Computed values

[r2SCAN+rVV10] pseudomorphic nickel on silver (111): ε∥ vs. own fcc (111) (+ tensile, − compressive) = 17.6 %